First-principles data

When Bi2MgLa (I4/mmm, tetragonal) is calculated with GGA-PBEsol, the enthalpy of formation is -0.65 eV atom⁻¹. When Cu4MnS5 (I-4, tetragonal) (biaxially strained by -2% in the (001) plane) is calculated with GGA-PBEsol, the N(E) within ~0.2 eV of E_F is 0.452 states/eV per atom, the degree of spin polarisation around E_F is 39.04 %, the maximum site-projected spin moment is 1.533 μ_B, the E_strain is 3.582 meV atom⁻¹ and the average in-plane normal stress (+ tensile, − compressive) is -1.579 GPa. We ran r²SCAN on Pb2P3O10 (Cm, monoclinic) and found that its N(E) within ~0.4 eV of E_F is 0.283 states/eV per atom. We ran r²SCAN on V2Nb2Ti3N7 (R3m, rhombohedral) (biaxially strained by +1.5% in the (0001) plane) and found that its volume per atom is 9.8 Å³/atom. Measurements on unstrained LaSF (tetragonal, PbFCl type, P4/nmm) find a refractive index of 2.06 (least principal value, immersion). We ran GGA-PBEsol on LaSF (P4/nmm, tetragonal) (biaxially strained by +0.5% in the (001) plane) and found that its lowest zone-center optical phonon frequency (negative if imaginary) is 89.62 cm-1, its average ε_∞ is 5.790 and its long-wavelength index of refraction (isotropic average) is 2.406. When ZnScInO4 (R3m, rhombohedral) is calculated with MACE-MPA-0+D3(BJ) (machine-learned potential), the volume per atom is 12.8 Å³/atom. When Al3In2N3P2 (R3m, rhombohedral) (under uniaxial strain of -1.5% in the [0001] direction) is calculated with GGA-PBEsol, the N(E) within ~0.2 eV of E_F is 0.076 states/eV per atom, the E_strain is 2.446 meV atom⁻¹ and the uniaxial stress (tension positive) is -3.328 GPa. When HgKSe (C2/m, monoclinic) (at the lattice parameters of KHgS) is calculated with GGA-PBEsol, the lowest zone-center optical phonon frequency (negative if imaginary) is 45.96 cm-1. When BaLi4Bi2 (R-3m) is calculated with GGA-PBEsol, the hole eff. mass (directional harmonic avg.) is 0.197 m_0. When SnGeTe4 (P-42c, tetragonal) is calculated with MACE-MPA-0 (machine-learned potential), the lowest zone-center optical phonon frequency (negative if imaginary) is 27.19 cm-1. When SnHg2Cu4GeSe8 (Amm2, orthorhombic) is calculated with HSE, the calculated band gap is 0.39 eV. We ran GGA-PBEsol on In4La3Ge2 (C2/m, monoclinic) (+3% biaxial strain parallel to (001), zero out-of-plane strain) and found that its calculated band gap is 0.00 eV.